HISS + one-dimensional multiphonon theory with HSE06 coupling predicts that the point defect P_O in wurtzite OZn (spin magnetic moments of 1 and 0 μB in charge states 0 and -1, respectively) (remark: the carrier changes its orbital on the way; other routes probably dominate; such values missed their lab check badly, and real capture can be far faster) has a σ_n (direct multiphonon, 300 K, q = 0) of 1.4e-18 cm².

HSE06 + one-dimensional multiphonon theory gives a Va_O-Ti_Ga pair in β-Ga2O3 (CN(Ga site) = 6 O at 2.00 Å on average, CN(O site) = 4 Ga at 2.01 Å on average, total moment 0 μ_B in the +3 charge state and 1 μ_B in the +2 charge state) (remark: one charge is never the lowest (negative U); the pair isn't bound at some charges; from an extrapolated curve; other routes probably dominate; such values missed their lab check badly, and real capture can be far faster) a σ_n (direct multiphonon, 300 K, q = +3) of 4e-17 cm², a σ_n (direct multiphonon, 150 K, q = +3) of 7.9e-17 cm², a σ_n (direct multiphonon, 450 K, q = +3) of 2.7e-17 cm², an electron capture coefficient C_n at 300 K by direct multiphonon capture, initial charge state +3 of 9.1e-10 cm³/s and an activation energy of the electron capture cross-section near 300 K, charge state +3 of -0.03 eV.

HISS + one-dimensional multiphonon theory with HSE06 coupling predicts that a Va_Ga-Hf_In pair in monoclinic GaInO4Zn (P2/m) (cation-ordered structure, In site coordinated by 6 O, average distance 2.19 Å, total magnetic moment 2 μB for q = 0 and 1 μB for q = -1) (remark: one charge is never the lowest (negative U); such values missed their lab check badly, and real capture can be far faster) has a σ_n (direct multiphonon, 300 K, q = 0) of 5.9e-18 cm².

r2SCAN + one-dimensional multiphonon theory with HSE06 coupling predicts that a Va_O-F_O pair in alpha-quartz O2Si (spin magnetic moments of 0 and 1 μB in charge states +1 and 0, respectively) (remark: one vibration describes it poorly; the carrier changes its orbital on the way; from an extrapolated curve; near or past the s-wave limit, so it only shows fast capture; depends on where the coupling is taken; such values missed their lab check badly, and real capture can be far faster) has a σ_n (direct multiphonon, 300 K, q = +1) of 1.2e-12 cm².